Calculated properties

r2SCAN-D4//ωB97X-D3(BJ) gives the gas-phase dissociative ionization e⁻ + MoO2Cl2(NHMe2) → MoO2Cl2⁺ + HNMe2 + 2 e⁻ (remark: not checked against measurements) a thermochemical threshold energy at 0 K of 12.29 eV.
HISS predicts that an O vacancy near the interface of amorphous Al2O3 on bixbyite In2O3(001) (4.7 Å into the bixbyite In2O3 from interface 1) (remark: one site in one model; the same calculation in HSE06 missed its lab check) has a transition level above valence band of bixbyite In2O3 (+2/+1) of 3.31 eV and a transition level above valence band of bixbyite In2O3 (+1/0) of 3.39 eV.
r2SCAN+rVV10//rev-vdW-DF2 gives the reaction Al(hfac)(CH3)2* → Al(hfac)(CH3)* + CH3* on Cu(111) (hfac: hexafluoroacetylacetonate) (remark: this method puts whole depositions too far uphill) a reaction energy (each species adsorbed separately) of -0.43 eV.
r2SCAN-D4//ωB97X-D3(BJ) gives the gas-phase dissociative ionization e⁻ + HfF4(OMe2) → HfF3(OMe2) + F⁺ + 2 e⁻ (remark: not checked against measurements) a thermochemical threshold energy at 0 K of 24.51 eV.
HSE06-D3//r2SCAN+rVV10 gives ClF3 adsorbed on Si(100)-(2×1), with one OH and one H on each dimer, and every OH on the same side of the row (coverage 0.85 per nm², intact) (remark: not checked against measurements; at best metastable, as a reacted form is lower in r2SCAN+rVV10) an adsorption energy (negative if bound) of -0.49 eV.
ωB97X-D3(BJ) gives the addition reaction RuO4 + SiH4 → RuO2(SiH3O)(OH) in the gas phase a Hirshfeld charge on the Ru in the first reactant of 1.07 e, a H-Si distance (reacting bond in the second reactant) of 1.48 Å and a H-Si Mayer bond order (reacting bond in the second reactant) of 0.96.
rev-vdW-DF2 gives the reaction CH2CHCHCO* + O* → CHCHCHCO* + OH* on Rh(111) a C-H distance in the transition state (breaking bond) of 1.45 Å, a H-O distance in the transition state (forming bond) of 1.32 Å, a magnitude of the transition state's imaginary frequency (rigid slab) of 1619 cm-1, a net Bader charge on the adsorbate in the transition state of -1.19 e and a zero-point correction to the forward barrier of -0.21 eV.
r2SCAN-D4//ωB97X-D3(BJ) gives cleavage of the SeO(OH)2–O bond in gas-phase SeO2(OH)2 (remark: not checked against measurements) a bond dissociation energy at 0 K of 2.59 eV.
optB88-vdW//rev-vdW-DF2 gives the reaction SiH* → H* + Si* on Mo(110) precovered with 7.1 SiCl per nm² (1.12 nm² cell) (remark: the same calculation in rev-vdW-DF2 missed its lab check on clean surfaces' barriers; the barrier may be far too high, as the top wasn't joined to the reactant; no saddle, as the path falls straight to the products) an energy of the proposed path's top above the adsorbed reactant of 1.76 eV and an energy of the proposed path's top above the separately adsorbed products of 1.04 eV.
BEEF-vdW on rev-vdW-DF2 geometries gives an ordered monolayer of the thiol C10H5F17S (R-SH → RS* + H*, R = 1H,1H,2H,2H-perfluorodecyl, H* on a surface anion) on (-111) face of bare monoclinic HfO2 (2.29 molecules per nm², 1 per cell) (remark: not checked against measurements) a reaction energy per molecule (from the uncoated surface and the gas, negative if favourable) of -1.82 eV.
r2SCAN gives N on Si's site near the interface of HfO2/SiO2 on Si0.75Ge0.25(001) strained to Si (2.7 Å into the Si0.75Ge0.25 from interface 1, the upper (001) face of Si0.75Ge0.25 against SiO2) (remark: one site in one model; one charge is only metastable; the same calculation in HSE06 missed its lab check) a transition level above valence band of Si0.75Ge0.25 (+1/0) of -0.55 eV.
PBE0-D3(BJ)//ωB97X-D3(BJ) predicts that the ligand-exchange reaction RuOF4 + SiH3N(CH3)2 → RuO(N(CH3)2)F3 + SiH3F in the gas phase (remark: not checked against measurements) has an activation enthalpy at 298 K (from separated reactants, singlet path) of -90.6 kJ/mol.
r2SCAN + Boltzmann transport with a constant mean free path predicts that tetragonal intermetallic KIn4 (I4/mmm) (r2SCAN structure) (remark: this method missed its lab check; the mean Hall coefficient's sign depends on the scattering that is assumed; the bands' parts of the mean Hall coefficient nearly cancel, so unequal scattering could change even its sign; so anisotropic that a polycrystal's value can lie far from the mean) has an ordinary weak-field Hall coefficient at 295 K (negative if electron-like) (field along a) of 1.27 ×10⁻¹⁰ m³/C, an ordinary weak-field Hall coefficient at 295 K (negative if electron-like) (field along c) of 3.46 ×10⁻¹⁰ m³/C and an ordinary weak-field Hall coefficient at 295 K (negative if electron-like) (averaged over directions) of 2.00 ×10⁻¹⁰ m³/C.
HSE06+rVV10 on r2SCAN+rVV10 geometries gives one In atom on unsupported monolayer h-BN with a hole formed by removing one N and its three neighbours, its 6 rim atoms each bonded to one H (remark: the same calculation in r2SCAN+rVV10 missed its lab check) a binding energy (at its deepest site, against the free atom, positive if bound) of 0.45 eV, an energy relative to the free atom (at the transition state for passing through) of 1.27 eV, an energy relative to an adatom on the pristine sheet (at its deepest site) of -0.15 eV and an energy relative to an adatom on the pristine sheet (at the transition state for passing through) of 1.58 eV.
transition-state theory on RPBE//r2SCAN+rVV10 predicts that the ligand transfer F* + Hacac → acac* + HF, which hands acac to a top Zr atom (originally bonded to 5 F and 3 O) on fluorinated m-ZrO2(-111) with 18.0 F/nm² (1.33 nm² cell) (remark: r2SCAN+rVV10 missed its lab check on barriers; the barrier may be largely the molecule's release from another site; the products lie above the transition state; the starting site has a lower form; the surface is metastable, as it has a lower form) has a log10 of the rate of crossing the barrier in s⁻¹ (from the gas at 1 Torr, per free site, 150 °C) of -22.0, a log10 of the rate of crossing the barrier in s⁻¹ (from the gas at 1 Torr, per free site, 250 °C) of -18.0 and a log10 of the rate of crossing the barrier in s⁻¹ (from the gas at 1 Torr, per free site, 350 °C) of -15.2.
ωB97M-V/SMD//B3LYP-D4 gives the aqueous cleavage of the Si-N bond of Si(NHSiH3)2F-NHSiH3 (a cluster model of silicon nitride) by HF with HCl (3 further explicit waters, etchant at 1 mol/L, its parts already together, associative path) (remark: this method missed its lab check; in ωB97M-V/SMD it lies below a neighboring minimum, so is no barrier from that side) a Gibbs energy of the fourth transition state relative to the separated reactants (H transfer, 25 °C) of -39.3 kJ/mol.
ωB97M-V/SMD//B3LYP-D4 predicts that the aqueous cleavage of the Ge-O bond of GeF3-OGe(OH)3 (a cluster model of GeO2) by H2O2 (keeping its O-O bond) (3 further explicit waters, etchant at 1 mol/L, associative path) (remark: this method missed its lab check; the change with temperature is unreliable) has a Gibbs energy barrier at 80 °C (largest rise from the reactants or any minimum reached first) of 44.7 kJ/mol and a log10 of the Eyring rate per bond in s⁻¹ (80 °C, 1 mol/L of etchant) of 6.3.
r2SCAN molecular dynamics gives the O recoil in silicon dioxide (α-quartz structure, bonded to 2 Si, 180-atom cell at 0 K, kicked about 3° off the line of one of its bonds, away from that neighbour, 43° from pointing at a bonded neighbour, 109° from the c axis, on a line that passes 1.1 Å from the Si atom 1.2 Å ahead) a farthest excursion of the struck atom (after a recoil of 11.9 eV) of 1.43 Å, a farthest excursion of the struck atom (after a recoil of 14.3 eV) of 1.75 Å, a farthest excursion of the struck atom (after a recoil of 17.2 eV) of 2.29 Å, a farthest excursion of the struck atom (after a recoil of 18.8 eV) of 2.73 Å and a farthest excursion of the struck atom (after a recoil of 20.6 eV) of 4.24 Å.
ωB97M-V//ωB97X-D3(BJ) predicts that the gas-phase dissociation RhCp(CO)(OH2)⁺ → RhCp(OH2) + CO⁺ (remark: not checked against measurements) has a dissociation energy at 0 K of 9.89 eV.
HSE06 at r2SCAN's lattice gives a complex of H in an interstitial position and As on the N site in gallium(III) nitride (charge -1, Cs symmetry, local vibrational mode: the 2nd highest of 3) a harmonic wavenumber of 1363 cm-1.
HSE06 predicts that interstitial Fe in β-Si3N4 (P63/m) (charge -2, spin 1, about Cs symmetry) has a net spin on all the Fe atoms of 2.43 electrons, a net spin on all the N atoms of -0.09 electrons and a net spin on all the Si atoms of -0.34 electrons.
PBEsol gives tetragonal (P42/nmc) Hf0.5Zr0.5O2:Gd with Gd at a cation-site fraction of 6.25% and compensating V_O at an O-site fraction of 1.56% (stress-free, one quasi-random Hf15Zr15Gd2O63 cell) (remark: the same calculation in r2SCAN+rVV10 missed its lab check; the cell is held, and may deform if free) a mean static permittivity (at fixed strain) of 52.4, a lowest principal static permittivity (at fixed strain) of 23.4, a middle principal static permittivity (at fixed strain) of 47.2 and a highest principal static permittivity (at fixed strain) of 86.5.
PBE0-D3(BJ)/SMD//B3LYP-D4 with 12 explicit outer waters gives the aqueous half-reaction [MoOF5(OH)]²⁻ + e⁻ ⇌ [MoOF5(OH)]³⁻ (remark: the method's mean absolute error on like measurements is 0.19 V) a standard reduction potential vs SHE of -0.26 V.
HSE06 on r2SCAN geometries gives an H atom (neighbours Zn at 1.69 Å (which has 4 O), In at 2.18 Å (5 O); nearest O at 2.27 and 2.44 Å) with the most spin in its sphere at interstitial H (charge 0; as H on metal; nearest metals Zn at 1.7 Å, In at 2.2 Å, Zn at 2.5 Å, Ga at 2.8 Å and In at 3.1 Å) in low-density amorphous InGaZnO4 (5.24 g/cm³) (remark: a learned potential made the glass; the structure isn't a minimum in HSE06; this form is never the stable one in HSE06) an isotropic ¹H hyperfine coupling of 816 MHz, a principal ¹H hyperfine value (smallest in size) of 812 MHz, a principal ¹H hyperfine value (middle in size) of 817 MHz and a principal ¹H hyperfine value (largest in size) of 819 MHz.
r2SCAN gives an O atom (bonded to 2 In, 1 Ga and 1 Zn; 3.12 Å from the defect) at interstitial H (charge +1; as a hydroxyl; nearest metals Ga at 2.4 Å, In at 2.6 Å, In at 2.7 Å, In at 2.8 Å and In at 3.1 Å) in amorphous multicomponent oxide with In, Ga and Zn cations in a mole ratio of 2:1:3 (remark: not checked against measurements; a learned potential made the glass; without the cell's charged background, about 0.2 eV higher per unit of positive charge; with the core hole its sign may differ) an initial-state O 1s binding-energy shift (relative to its element's mean in the defect-free film) of 0.66 eV and an initial-state O 1s binding-energy shift (relative to the same atom without the defect) of 0.18 eV.
LAK + defect scattering theory gives Ru on Al's site in CuAl (C2/m) (the 4i Al site whose nearest neighbor is Cu at 2.50 Å, cell with β = 125°) (remark: not checked against measurements) a residual resistivity in the dilute limit (averaged over directions) of 31.8 μΩ cm per at.%.
rev-vdW-DF2 gives Ni in place of one Al atom in the top plane of the Al/Ni-terminated NiAl(110) surface a height of Ni above the clean surface's top atoms of -0.19 Å, a displacement of Ni from the lattice site of 0.19 Å, a distance from Ni to the nearest Ni of 2.47 Å, a distance from Ni to the nearest Al of 2.76 Å, a Bader charge of Ni of -0.21 e and a largest displacement of a host atom of 0.12 Å.
r2SCAN + Boltzmann transport gives tetragonal ordered PtCd0.5Zn0.5 (P4/mmm) (remark: this method missed its lab check) a phonon-limited resistivity at 373 K (along a) of 4.91 μΩ cm, a phonon-limited resistivity at 373 K (along c) of 3.43 μΩ cm and a phonon-limited resistivity at 373 K (averaged over directions) of 4.29 μΩ cm.
scalar-relativistic CCSD(T) gives a free pair of neutral cadmium and antimony atoms (lowest electronic state found, relative to the separate atoms) (remark: not checked against measurements) an interaction energy (0.9 Å apart) of 443.0 eV, an interaction energy (1 Å apart) of 286.1 eV, an interaction energy (1.1 Å apart) of 183.8 eV, an interaction energy (1.2 Å apart) of 118.0 eV, an interaction energy (1.3 Å apart) of 76.28 eV and an interaction energy (1.4 Å apart) of 49.65 eV.
scalar-relativistic r2SCAN predicts that a free pair of neutral fluorine and platinum atoms (lowest electronic state found, the interaction energy over the bare nuclei's repulsion) (remark: not checked against measurements) has a screening function (0.6 Å apart) of 0.0336 and a screening function (0.7 Å apart) of 0.0220.
r2SCAN+rVV10 gives a full inhibitor layer of acetic acid (bound by AcOH + OH* → C2H3O2* + H2O) on OH-covered Cu2O(100) (5.6 bridging OH per nm²), a model for native Cu oxide (1.43 nm² cell, 5.6 molecules per nm²) a highest occupied level of the slab (relative to vacuum) of -4.36 eV and a lowest unoccupied level of the slab (relative to vacuum) of -3.40 eV.
r2SCAN predicts that TiCuSi (Pnma) (r2SCAN structure, axes b < a < c) has a ballistic conductance per area (across the (111) plane) of 0.383 ×10¹⁵ S/m².